Calculated properties

| Crystal | Symmetry | Functional | Result |
|---|---|---|---|
| SnNi5Lu | Pnma, orthorhombic | DFT-r2SCAN | tin 5s occupation number per atom 1.4; occupied Sn 5s band center relative to the Fermi level -8.63 eV; tin 5p occupation number per atom 3.0; occupied Sn 5p band center relative to the Fermi level -4.13 eV |
| C8H12MgN2O8 | P2_1/c, monoclinic | r²SCAN+rVV10 | oxygen 2p occupation number per atom 4.9; VBM-referenced center of mass of the occupied O 2p partial DOS -3.46 eV |
| CuFeMnGe2 | Pmma, orthorhombic | DFT-r2SCAN | germanium 4s occupation number per atom 1.5; occupied Ge 4s band center relative to the Fermi level -9.35 eV; germanium 4p occupation number per atom 3.1; occupied Ge 4p band center relative to the Fermi level -3.89 eV |
| Mn2Mo | Fd-3m, cubic | DFT-r2SCAN | molybdenum 4d occupation number per atom 5.4; occupied Mo 4d band center relative to the Fermi level -2.11 eV; manganese 3d occupation number per atom 5.7; occupied Mn 3d band center relative to the Fermi level -2.92 eV |
| MgTi5Co6 | Immm | DFT-r2SCAN | titanium 3d occupation number per atom 3.0; occupied Ti 3d band center relative to the Fermi level -2.33 eV; cobalt 3d occupation number per atom 7.8; occupied Co 3d band center relative to the Fermi level -2.40 eV |
| RbNaTiF6 | P312 | DFT-r2SCAN | rubidium 4p occupation number per atom 6.0; VBM-referenced center of mass of the occupied Rb 4p partial DOS -6.01 eV; titanium 3d occupation number per atom 1.7; VBM-referenced center of mass of the occupied Ti 3d partial DOS -2.25 eV; fluorine 2p occupation number per atom 5.6; VBM-referenced center of mass of the occupied F 2p partial DOS -1.07 eV |
| Au2HfIn | P4/mmm | DFT-r2SCAN | indium 5p occupation number per atom 2.3; occupied In 5p band center relative to the Fermi level -4.04 eV |
| ThRbTe2Br | P2_1/m, monoclinic | r²SCAN+rVV10 | rubidium 4p occupation number per atom 6.0; VBM-referenced center of mass of the occupied Rb 4p partial DOS -10.56 eV; thorium 6d occupation number per atom 2.3; thorium 5f occupation number per atom 0.6; VBM-referenced center of mass of the occupied Th 5f partial DOS -0.95 eV; tellurium 5s occupation number per atom 1.7 |